ZnSnS2 in #186, two-dimensional crystal, 2L; DFT-LDA (remark: doubtful); workfunction: 3.6 eV
(10-10)-oriented Rh3ZrY2 surface in #164, 12.2 Å thick; MS-B86bl; workfunction: 2.7 eV
(100)-oriented InPd2Th2 surface in #127, 11.7 Å thick; HSE03; workfunction: 3.1 eV
Nb2C in P-3m1, (10-10) surface, 13.5 Å film; GGA-PBEsol; workfunction: 3.4 eV
CrRaS2, (001) thin film, film thickness ~9 Å, plane indexed on the ordered lattice, Se replacing the outermost S atoms; r²SCAN; workfunction: 3.4 eV
(001)-oriented PtZrSi2 surface in #63, 5.9 Å thick; r2SCAN+SOC; workfunction: 4.3 eV
(10-10)-oriented In3NiPd surface in #164, 15.4 Å thick; HSEsol; workfunction: 4.5 eV
Y6In3O2 in I4/mmm, (101) surface, 13.7 Å film; r2SCAN+rVV10; workfunction: 2.7 eV
Y2AsSb, (11-20) film, about 8 Å thick (on the ordered crystal's own axes), with La for the outermost Y; r²SCAN; workfunction: 3.0 eV
Zr3TiS8, neutral S vacancy (next to 3 Zr) in a sheet, 36-atom cell; r²SCAN (remark: doubtful: the run may have ended in a false, metastable or unconverged electronic or spin state); workfunction: 5.3 eV
(110)-oriented NbTa2TiC4 surface in #99, 4.4 Å thick; HSEsol (remark: doubtful); workfunction: 3.4 eV
(010)-oriented Nb2Ta surface in #65, 20.8 Å thick; DFT-LDA; workfunction: 4.8 eV
(110)-oriented CuCoTi2 surface in #99, 4.3 Å thick; r2SCAN+rVV10; workfunction: 4.3 eV
PtPdZn4 in C2/m, (100) surface, 4.1 Å film; HSE (remark: doubtful); workfunction: 3.4 eV
AlRh2Ta, (110) thin film, t ≈ 10 Å, outermost Al atoms replaced with In; HISS; workfunction: 4.6 eV
(110)-oriented AlIr2W surface in #123, 8.0 Å thick; HSE; workfunction: 4.8 eV